DFT results

Q: What does r2SCAN give for Pb on Zr's site in ZrSiO4 in I41/amd?
A: The shortest Pb–O separation, defect charge 0 is 2.16 Å and the Pb dopant offset from the lattice site at q = 0 is 0.00 Å.

Task: estimate the PBEsol ΔSCF on HSE06 geometries result for a Si atom (bonded to 4 N at 1.70 to 1.84 Å; 1.9 Å from the defect's centre; 3.6 Å into the amorphous Si2N2O from the other interface) at an N vacancy (charge +1; 4.6 Å into the amorphous Si2N2O from the interface) in a stack of Si2N2O on (001) silicon (remark: atoms' shifts narrowly missed their lab check; one small model of the interface; the frozen core made Si's shifts 12% too large in test molecules).
Answer: ΔEB(Si 2p) relative to the same atom in the defect-free system 0.34 eV, ΔEB^initial(Si 2p) vs. the same atom without the defect 0.46 eV and final-state term of ΔEB(Si 2p) relative to the same atom in the defect-free model -0.12 eV

Task: estimate the optB88-vdW//rev-vdW-DF2 result for CH3F(a) → CH3(a) + F(a) on Ti5Si3(0001)-Si/Ti (remark: the same calculation in rev-vdW-DF2 missed its lab check; the program warned about an electronic state).
Answer: ETS − EIS, with the adsorbed reactant as initial state 0.42 eV and transition-state energy referenced to the vapour-phase reactant -0.20 eV

Task: estimate the transition-state theory with Eckart tunneling on ωB97M-V//ωB97X-D3(BJ) result for the gas-phase ligand exchange Pt(CH3)3Cp + GeH4 → PtH(CH3)2Cp + GeH3CH3 (remark: not checked against measurements; part of the path wasn't followed, so the barrier may be higher).
Answer: log10 of the high-pressure-limit rate constant (cm³ molecule⁻¹ s⁻¹) at 100 °C -37.5, log10 of the high-pressure-limit rate constant (cm³ molecule⁻¹ s⁻¹) at 200 °C -32.5, log10 of the high-pressure-limit rate constant (cm³ molecule⁻¹ s⁻¹) at 300 °C -29.3 and log10 of the high-pressure-limit rate constant (cm³ molecule⁻¹ s⁻¹) at 400 °C -26.9

Q: What does ωB97M-V/SMD//B3LYP-D4 give for F⁻ attack on a Si(OSiH3)(OH)2-OSiH3 cluster representing SiO2 with Si–O bond rupture in aqueous medium (no further explicit waters, etchant at 1 mol/L, associative path) (remark: this method missed its lab check; with so few waters the separated reactants lie too high, so the etchant seems too reactive)?
A: The ΔEel(separated reactants → reactant complex) is -60.9 kJ mol⁻¹, the electronic energy of the first transition state (Si-F bond formation) relative to the separated reactants is -66.8 kJ mol⁻¹, the ΔE_elec of the intermediate (adduct) vs. separated reactants is -95.6 kJ mol⁻¹, the electronic energy change from the isolated reactants to transition state 2 (Si-O bond dissociation) is -47.7 kJ mol⁻¹ and the electronic energy of the post-reaction complex with respect to the separated reactants is -63.4 kJ mol⁻¹.

Q: What does r²SCAN+rVV10 give for the ligand transfer F* + SiI(CH3)3 → I* + SiF(CH3)3, which hands I to a top Zn atom (originally bonded to 4 F and 1 O) on F-terminated wurtzite ZnO(10-10) with 11.9 F/nm² (surface area of 1.34 nm² per cell) (remark: the surface is metastable, as it has a lower form)?
A: The zero-point energy correction to the activation barrier, relative to the adsorbed state is -0.02 eV, the ΔZPE‡ (separated reactants → TS) is -0.02 eV, the ZPVE correction to the adsorption energy before reaction is 0 eV and the difference in zero-point vibrational energy between the separated products and the separated reactants is 0.01 eV.

Q: What does HSE06 (relaxed in HSE06) + transition-state theory with r²SCAN prefactors give for Cl_i in a-In-Ga-Zn-O (In:Ga:Zn = 1:3:2) (average over sites) (remark: a learned potential made the glass; not checked against measurements; a lower hop is often missed; one hop doesn't show how mobile it is)?
A: The decimal logarithm of the per-second rate for Cl hopping to another site over the lowest barrier, charge -1, at 100 °C is -5.3, the decimal logarithm of the per-second rate for Cl hopping to another site over the lowest barrier, charge -1, at 250 °C is -0.1 and the decimal logarithm of the per-second rate for Cl hopping to another site over the lowest barrier, charge -1, at 400 °C is 2.8.

Task: estimate the B3LYP-D4/C-PCM with no outer waters result for [Cd(C2H8N2)(OH)(H2O)2]+ in aqueous media (distorted trigonal bipyramidal, singlet, ligand bound by 2 amine N; ligand, in any protonation state: ethylenediamine).
Answer: length of the O–H bond to the most positive H atom 0.971 Å, E_ZPE 454.5 kJ mol⁻¹ and CN_Cd 5

Q: What does r2SCAN give for the Mg–N complex (Mg_B–N_B) in h-BN (using measured cell parameters, net charge -1) (remark: such values missed their lab check)?
A: The initial-state N 1s core-level shift ΔEB with respect to the perfect crystal for the atom at 1.0 Å from the defect centre is -1.84 eV, the initial-state N 1s core-level binding-energy shift relative to the perfect crystal (single atom 1.8 Å from the defect center, lower value of the 2 inequivalent sites at that distance) is -3.17 eV, the initial-state N 1s core-level binding energy shift relative to the pristine crystal for an atom 1.8 Å from the defect center (higher value of 2 inequivalent site types at that distance) is 2.34 eV, the initial-state N 1s core-level shift ΔEB with respect to the perfect crystal for the atom at 2.1 Å from the defect centre is 0.16 eV, the initial-state N 1s core-level shift ΔEB with respect to the perfect crystal for the atom at 2.5 Å from the defect centre is -3.12 eV and the initial-state N 1s core-level shift ΔEB with respect to the perfect crystal for the atom at 3.0 Å from the defect centre is 0.14 eV.

Task: estimate the r²SCAN+rVV10 result for an O atom (in CH3O; bonded to C, and to Si of the surface) of reacted HCHO (turned into CH3O (with H from the slab, on Si)) on (2×1)-reconstructed Si0.5Ge0.5(100) with each dimer atom capped by a single H (coverage 0.82 × 10¹⁴ cm⁻²) (remark: one random arrangement of the alloy; other products may be lower).
Answer: r(O-C) 1.42 Å, O–Si bond length to the surface 1.65 Å and height z (z = 0 at the top heavy atom of the adsorbate-free surface) 1.5 Å

Q: What does r²SCAN on r²SCAN+rVV10 geometries give for an O atom (in C5H12CuNO; bonded to C and Cu; accepting an H bond from O) of the adsorbed product of the step O-H* + Cu(dmap)2 → O-Cu(dmap)* + Hdmap (dmap = 1-dimethylamino-2-propoxo) on hydroxylated α-cristobalite SiO2(101) (single silanols, 4.9 OH/nm²) (coverage 0.61 × 10¹⁴ cm⁻²) (remark: the product may have lower forms)?
A: The O Bader charge (ground state) is -1.17 e, the net Bader charge of the core-ionized oxygen atom, core-hole charge included is -0.71 e and the ΔN_Bader of the adsorbate (core-hole state minus ground state, overestimates charge transfer) is 0.22.

Task: estimate the r2SCAN result for cubic SrTiO3 (Pm-3m) with Cl on 2.08% of the O sites (1.0×10²¹ cm⁻³) (periodic array of neutral dopants, at the undoped r2SCAN lattice, no spin-orbit coupling) (remark: not checked against measurements; forms that distort the whole host were lower).
Answer: height of the Fermi level above the conduction band bottom in the undoped crystal with the same free-electron density and a uniform neutralising background 0.153 eV

Q: What does harmonic transition-state theory on RPBE//rev-vdW-DF2 give for the surface reaction CH3CHCH2N(CH3)CH3* → CH3N(CH3)CH2CHCH2* + H* over θ-CuAl2(101) (Al/Cu termination)?
A: The log10 of the forward rate constant in s⁻¹ at 200 °C is -0.8, the log10 of the forward rate constant in s⁻¹ at 300 °C is 1.6, the log10 of the forward rate constant in s⁻¹ at 400 °C is 3.3 and the log10 kb (s⁻¹ per site, unit coverages) at 300 °C is 3.5.

Q: What does r²SCAN+rVV10 give for the reaction O-H* + (O)2SiCl2* → (O)3SiCl* + HCl (later ligand exchange; following O-H* + SiCl4 → O-SiCl3* + HCl and then O-H* + O-SiCl3* → (O)2SiCl2* + HCl; the grafted Si is bonded to three O of the surface) on hydroxylated monoclinic HfO2(001), with 7.6 bridging OH per nm² (1.06 nm² cell) (remark: not checked against measurements)?
A: The reaction energy to the separated products is 2.01 eV and the ΔE_rxn to the separated products at the best site found is 1.72 eV.

Task: estimate the HSE06 result for Ag substituting for Hf (Ag_Hf) in HfZrO4 in Pc, no. 7 (polar orthorhombic phase, Hf and Zr in alternate (001) planes, charge +1, spin 1, about C1 symmetry, nucleus: O with 2 Hf at 2.13 to 2.30 Å, 2 Zr at 2.15 to 2.30 Å and 1 O at 2.35 Å, 2.35 Å from the atom with the most spin) (remark: a lower, rearranged state exists).
Answer: ¹⁷O isotropic hyperfine coupling constant -14.2 MHz, anisotropic part b of the ¹⁷O hyperfine interaction (A∥ = a_iso + 2b) -11.1 MHz, ¹⁷O NQCC 1.96 MHz, EFG asymmetry (Vxx − Vyy)/Vzz 0.84, spin density integrated over the atom's Voronoi cell 0.128 electrons and s-orbital spin population in the atom's PAW sphere 0.004 electrons

Q: What does rev-vdW-DF2//r²SCAN+rVV10 give for the reaction Sc(NH2)2* + F* + NH3(g) → Sc(NH2)3* + HF(g) at a top Sc atom (originally bonded to 5 F) on fivefold-coordinated site on ScF3(100) (surface area of 1.62 nm² per cell) (remark: not checked against measurements; a state may be metastable; includes a rearrangement of the surface)?
A: The ligand-uptake reaction energy is 1.45 eV.

Q: What does PBEsol give for t-ZrO2:Be (P42/nmc) with 3.12% Be on the cation sublattice and 1.56% charge-compensating V_O on the O sublattice (film constrained in plane to the (111) net of the polar phase, biaxially strained by 0%, own lowest-energy orientation, alloy modeled by one Zr31BeO63 SQS) (remark: the same calculation in r2SCAN+rVV10 missed its lab check)?
A: The energy referenced to the polar Pca21 film is -7.8 meV per formula unit.

Q: What does r2SCAN give for tetragonal (P42/nmc) Hf0.5Zr0.5O2 with Eu on 6.25% of the cation sites and compensating vacancies on 1.56% of the O sites (stress-free, one quasi-random Hf15Zr15Eu2O63 cell) (remark: the same calculation in r2SCAN+rVV10 missed its lab check; the tetragonal cell has distorted in this method)?
A: The ΔE vs. Pca2_1 is 21.8 meV per formula unit.

Task: estimate the LAK with a full core hole on r²SCAN geometries result for an O atom (neighbours Ga at 1.90 Å (which has 5 O), In at 2.16 Å (5 O), In at 2.17 Å (6 O); 3.92 Å from the defect) at an O vacancy (charge 0; the missing O was bonded to 1 In and 2 Ga; nearest metals Ga at 1.4 Å, Ga at 1.7 Å, In at 2.3 Å, Ga at 3.5 Å and Zn at 3.6 Å) in amorphous In-Ga-Zn-O (In:Ga:Zn = 2:3:1) (broadened by 1 eV, energy scale aligned to the experimental peak of ZnO) (remark: not checked against measurements; a learned potential made the glass).
Answer: O K-edge σ_abs at peak 1 of 3 1.13 Mb, peak absorption cross section at the oxygen K edge (2nd peak out of 3) 0.73 Mb and O K-edge XAS peak height (absolute cross section, 3rd of 3 peaks) 0.50 Mb

Task: estimate the r²SCAN+rVV10 result for polar orthorhombic (Pca21) ZrO2 with Y on 12.5% of the cation sites and W on 6.25% of the cation sites (stress-free, one quasi-random Zr26Y4W2O64 cell, uniform polarization reversal through the tetragonal structure) (remark: this method missed its lab check; the path passes a structure below both polar states; the tetragonal structure is distorted; real films switch at far lower fields).
Answer: intrinsic switching field from the maximum slope of the energy path, forward 9.1 MV/cm and Ec (intrinsic, max. path slope, backward) 9.7 MV/cm

Q: What does PBEsol give for substitutional W on the Pd site at the 1/2⟨110⟩ edge dislocation in Pd in Fm-3m, no. 225 (slip vector 1/2⟨110⟩ on (111), line sense along ⟨112⟩, one defect per 9.5 Å of dislocation length)?
A: The lowest-energy site to core center distance is 4.4 Å and the excess Voronoi cell volume at its preferred segregation site in the solute-free core is 3.8 %.

Q: What does rev-vdW-DF2 give for atomic Cl adsorbed on Ru/Si-terminated CsCl-type RuSi(110) precovered with 13.4 O per nm² (0.97 nm² cell) (remark: the surface itself rearranges; the layer rearranges into a higher form than its reference, and a lower one may exist; an adsorbed state may be short-lived; the layer has a lower arrangement that the search missed; may include a further rebuilding of the surface)?
A: The shortest Cl–Si bond length between adsorbate and surface is 2.03 Å.

Task: estimate the PBEsol on rescaled r²SCAN geometries result for the carbon-oxygen complex with each atom occupying its own nickel vacancy in an off-centre position in NiSi in Pnma, no. 62 (MnP structure, supercell of 96 lattice sites, interatomic distance 2.54 Å, site-to-site distance 2.65 Å, 1 shared host neighbour(s), C bonded to 4 Si and O to 3 Si) (remark: not checked against measurements; may include binding to the vacancies beside the guests; the interaction reaches far, so further shells and periodic images may matter).
Answer: binding energy of the complex (positive if association is favoured) 1.263 eV

Task: estimate the rev-vdW-DF2//r²SCAN+rVV10 result for the etch step *Al + *NH + HF(g) + NH3(g) → *Al-F + *NH-H + NH3(g) (HF splitting its H-F bond over Al and NH, with NH3 as the proton's relay) on NH2- and H-covered (10-10) face of AlN (one NH2 on each topmost aluminum, one H on each topmost nitrogen) (simulation cell of 0.93 nm²) (remark: not checked against measurements; a barrierless path may exist; a higher saddle may lie on the way; other bonds change too; the saddle covers only a later part of the step).
Answer: barrier height referenced to an intermediate 0.50 eV, transition-state energy relative to the separated reactants -1.00 eV and overall reaction barrier, taken as the greatest climb from any state to a later one on the energy profile including desorption 0.89 eV